DFT results

rev-vdW-DF2 gives SiCl₄ on the Si-terminated PtSi(011) surface (axes b < a < c) with a precoverage of 5.1 Cl per nm² (1.58 nm² cell) a Cl-Si bond length of the adsorbed species of 2.04 Å.